Computed values

- diffusion of the Si self-interstitial along the coincidence interface of Si-terminated CoSi2(111) with N-terminated wurtzite AlN(000-1), 9:13 coincidence cell, rotation angle 13.9°, AlN strained by 0.7% and 0.7%: PBEsol (remark: the same calculation in r2SCAN missed its lab check; an idealized interface; the defect's lowest form includes an antisite, and might come apart) E_seg relative to the same defect in bulk CoSi2 (negative = bound) -1.63 eV
- diffusion of the Si vacancy along the Σ5 (310)[001] symmetric tilt grain boundary in fluorite CoSi2: RPBE (remark: not checked against measurements) E_seg relative to the same defect in bulk CoSi2 (negative = bound) -1.32 eV
- diffusion of the Si self-interstitial along the coincidence interface of Si-terminated CoSi2(111) with N-terminated WC-type TaN(0001), 7:12 coincidence cell, rotation angle 10.9°, TaN strained by -2.2% and -2.2%: RPBE (remark: the same calculation in r2SCAN missed its lab check; an idealized interface; the defect's lowest form includes an antisite, and might come apart; a lower structure may exist; the clean interface may be only metastable) E_seg relative to the same defect in bulk CoSi2 (negative = bound) -2.14 eV
- diffusion of the Co self-interstitial along the coincidence interface of Si-terminated CoSi2(111) with two sheets of graphene, 3:7 interface supercell, layers twisted by 10.9°, graphene lattice strained 0.1% and 0.1%: rev-vdW-DF2 (remark: the same calculation in r2SCAN missed its lab check; an idealized interface; not relaxed in its magnetic state) E_seg relative to the same defect in bulk CoSi2 (negative = bound) -0.27 eV
- diffusion of the Si self-interstitial along the coincidence interface of Si-terminated CoSi2(111) with Ru(0001), coincidence lattice with 7:13 surface cells, θ = 5.2°, ε(Ru) = 2%, 2%: PBEsol (remark: the same calculation in r2SCAN missed its lab check; an idealized interface; metastable, as the host can rebuild around the defect; the defect's lowest form includes an antisite, and might come apart) E_seg relative to the same defect in bulk CoSi2 (negative = bound) -1.69 eV
- diffusion of the Co vacancy along the coincidence interface of Si-terminated CoSi2(111) with Si-terminated 3C-SiC(111), 9:13 coincidence cell, rotation angle 13.9°, SiC strained by 1.5% and 1.5%: RPBE (remark: the same calculation in r2SCAN missed its lab check; an idealized interface) E_seg relative to the same defect in bulk CoSi2 (negative = bound) -0.77 eV